A neutral Sb vacancy defect (11-fold site) in Cs2Sb (space group Pnma) (supercell size: 48 atoms) was studied in r²SCAN (remark: doubtful: the result may have an error that comes from the set-up or the analysis), where its largest atomic spin magnetic moment equals 0.062 μB.

A neutral Te vacancy defect in MoSeTe (space group P6_3mc) (24-atom cell, chemical potentials of the pure elements) was studied in DFT-LDA (remark: doubtful: it includes the strain energy of another functional's geometry), where its formation energy E_f equals 2.96 eV.

RhNb5Ta4 (space group P4/mmm) was studied in GGA-PBEsol, where its lowest zone-centre optic mode frequency (negative when imaginary) equals 39.49 cm-1.

A slab model of the (100) surface of Al2IrTi (about 8 Å thick, with germanium in place of the outermost aluminum) was studied in HSE, where its D(E) averaged from about 0.2 eV below to about 0.2 eV above E_F equals 0.498 states/eV per atom.

AlZn4La5 (space group P4/mmm) was studied in PET-OMat-S (machine-learned potential), where its C44 equals 33.82 GPa, its VRH Poisson's ratio equals 0.297, its aggregate compressional wave velocity V_P equals 3.454 km/s, its transverse acoustic velocity v_T in polycrystalline form equals 1.855 km/s and its θ_D from elastic constants equals 206.2 K.

As incorporated on the Si sublattice in Zn2Rh4HfSi (space group P4/mmm) (1 out of 4) was studied in GGA-PBEsol, where its ΔE_sub equals 1.42 eV.

A neutral Ga vacancy in LaY2Ga6 (space group P-31m) (27-atom cell) was studied in r²SCAN, where its average displacement of first-nearest-neighbor atoms away from the defect site equals -0.182 Å and its maximum host-atom displacement Δr_max equals 0.276 Å.

AcBr2I (space group Cmcm) was studied in r²SCAN, where its cell volume per atom equals 34.9 Å^3/atom.

Within r2SCAN+rVV10, N incorporated on the O sublattice (site 3 of 4) in mullite-type Fe4Bi2O9 (1 out of 18) (remark: not the ground state; doubtful: it includes the strain energy of another functional's geometry) is found to have a ΔE_sub of 4.06 eV.

Within r2SCAN-L, a neutral Ga vacancy defect in GaNi4Zr (space group F-43m) (24-atom cell, chemical potentials of the pure elements) is found to have a formation energy E_f of 1.65 eV.

A slab model of the (11-20) surface of ZnTaTiC (film thickness ~9 Å, plane indexed on the ordered lattice, Hf replacing the outermost Ti atoms) was studied in BLYP, where its D(E) averaged from about 0.2 eV below to about 0.2 eV above E_F equals 0.591 states/eV per atom.

Within HSE, the (110) face of ordered Hf0.5Zr2.5Ru2 (space group P4/mmm) (6.9 Å slab) is found to have a D(E) averaged from about 0.2 eV below to about 0.2 eV above E_F of 0.645 states/eV per atom.

Co incorporated on the Ni sublattice (site 1 of 4) in Ni8Mn3Sc (space group P3m1) (1 out of 24) was studied in r²SCAN, where its D(E) averaged from about 0.4 eV below to about 0.4 eV above E_F equals 0.761 states/eV per atom, its spin polarization near the Fermi level equals -49.52 %, its total spin magnetic moment of the cell equals 49.18 μB and its largest atomic spin magnetic moment equals 4.018 μB.

Within HSE, neutral antisite Hf on the Zr sublattice in ZrHf4C4N (space group R3m) (supercell size: 40 atoms) is found to have a D(E) averaged from about 0.4 eV below to about 0.4 eV above E_F of 0.115 states/eV per atom.

Within GGA-PBEsol, the (11-20) face of AuLaO (space group R-3m) (6.1 Å slab) is found to have a VBM depth below vacuum of 3.57 eV.

Within r²SCAN, a neutral Zn vacancy defect (site 4 of 4) in ordered Mg0.5Zn0.5S0.875Se0.125 (space group Pm) (supercell size: 32 atoms) is found to have a total spin magnetic moment of the cell of 2 μB and a largest atomic spin magnetic moment of 0.493 μB.

Cr incorporated on the Au sublattice in fluorite-type In2Au (1 out of 8) was studied in r²SCAN, where its lattice parameter a equals 6.573 Å, its mean distance between the dopant and its 8 nearest neighbours equals 2.836 Å and its ΔV/V (per-atom volumes) equals -0.036 %.

The (0001) face of AuPd3Sb8 (space group R-3) (3.8 Å slab) was studied in r2SCAN+SOC, where its D(E) averaged from about 0.2 eV below to about 0.2 eV above E_F equals 0.384 states/eV per atom.

Within DFT-LDA, a 2D sheet of In2S2Se (space group R-3m) (2 ML) (remark: doubtful: the cells may differ in a second way, such as a distortion that only some of them made, so their differences needn't come from the stated change) is found to have a hole eff. mass (directional harmonic avg.) of 0.477 m_0.

Measurements on bulk ScSi (Cmcm) find a band gap of 0 eV (metallic, no gap). Within HSE, the (001) surface of ScSi (space group Pnma) (5.3 Å film) is found to have a theoretical band gap of 0.00 eV.

Within r2SCAN+rVV10, a 2D sheet of GeI2 (space group R-3m) (1L) is found to have a cleavage energy E_cl of 0.22 J/m2.

Within HSE, the (100) face of GaPd2BaSb (space group P4/nmm) (4.6 Å slab) is found to have an E_vac − E_F of 3.09 eV.

Within vdW-DF-cx, the (101) face of Co2CaAs2 (space group I4/mmm) (11.0 Å slab) (remark: doubtful: it includes the strain energy of another functional's geometry) is found to have an E_surf of 1.34 J/m2.

Within r2SCAN+D3(BJ)-ATM, neutral interstitial La in RhLa4O7 (space group C2/m) (supercell size: 36 atoms) is found to have a D(E) averaged from about 0.4 eV below to about 0.4 eV above E_F of 0.001 states/eV per atom.